Computed values

formula; case; functional; result
second transition state in the aqueous cleavage of the Ti-N bond of TiF3-NHTi(OH)3 (a cluster model of the oxidised surface of a nitride of Ti) by HO2⁻ (keeping its O-O bond); "3 further explicit waters, etchant at 1 mol/L, a path on which the metal first binds the new group; at this point: H transfer"; B3LYP-D4/C-PCM; "r(Ti–N_leaving) 2.184 Å; unsigned wavenumber of the imaginary mode 455 1/cm"
intermediate of the gas-phase ligand exchange Ti(N(CH3)2)2Cl2 + BH3 → TiH(N(CH3)2)Cl2 + BH2N(CH3)2; S = 0, new bonds formed and old bonds not yet broken; ωB97X-D3(BJ); "r_Ti–N (bond cleaved in the reaction) 2.12 Å; Mayer bond order (MBO) of the Ti–N bond cleaved during the reaction 0.48; r_B–H (bond cleaved in the reaction) 1.26 Å; Mayer bond order (MBO) of the B–H bond cleaved during the reaction 0.71; Ti–H distance (bond formed in the reaction) 2.02 Å; Mayer bond index of the Ti-H bond that the reaction creates 0.21"
first transition state in the aqueous cleavage of the Ti-N bond of Ti(NH2)3-NHTi(NH2)3 (a cluster model of a nitrogen-rich nitride of Ti) by H2O2 (keeping its O-O bond); "3 further explicit waters, etchant at 1 mol/L, a path on which the metal first binds the new group; at this point: Ti-O forms"; B3LYP-D4/C-PCM; "r(Ti–N_leaving) 2.150 Å; unsigned wavenumber of the imaginary mode 74 1/cm; d(Ti–O) of the forming bond 3.146 Å; entering group–reaction centre–leaving group angle 93 deg"